Calculated properties

compound, system, method, remark, adhesion energy between the two layers [J m-2]
Hf2N2IBr, "sheet, two layers, turned 180°, I over N", PBE+D3(BJ), -, 0.329
SbGaSe2S, "sheet, two layers, turned 180°, Se over Sb", PBE+D3(BJ), -, 0.344
lead bromide PbBr2, "2D sheet, two layers, turned 180°, Br over a deeper Br", rev-vdW-DF2, -, 0.161
BiInSeTe2, "sheet, two layers, parallel, Te over Se", PBE+D3(BJ), -, 0.410
indium selenide InSe, "2D sheet, two layers, turned 180°, Se over In", DFT-LDA, -, 0.159
BiSbTe3, "2D sheet, two layers, turned 180°, Te over a deeper Te", PBE+D3(BJ), -, 0.438
molybdenum telluride MoTe2, "2D sheet, two layers, turned 180°, Te over Mo", rev-vdW-DF2, doubtful: two programs disagree under rev-vdW-DF2, 0.336
AsSbSe2Te, "2D sheet, two layers, parallel, Se over Se", PBE+D3(BJ), -, 0.244
WSeTe, "2D sheet, two layers, parallel, Se over W", rev-vdW-DF2, doubtful, 0.367
GaSe, "sheet, two layers, parallel, Se over Se", r2SCAN+D3(BJ), -, 0.167
titanium sulfide TiS2, "2D sheet, two layers, parallel, S over Ti", PBE+D3(BJ), -, 0.420
MoSeTe, "2D sheet, two layers, parallel, Te over Mo", PBE+D3(BJ), -, 0.548
BiSbSe2Te, "2D sheet, two layers, turned 180°, Se over Se", r2SCAN+D3(BJ), -, 0.178
LuTlPI, "2D sheet, two layers, turned 180°, Tl over Lu", rev-vdW-DF2, -, 0.218
ZrSSe, "2D sheet, two layers, turned 180°, Se over S", PET-MAD-S 1.6+D3(BJ) (machine-learned potential), -, 0.236
ScSbTe3, "sheet, two layers, turned 180°, Te over Sb", PET-MAD-S 1.6+D3(BJ) (machine-learned potential), -, 0.386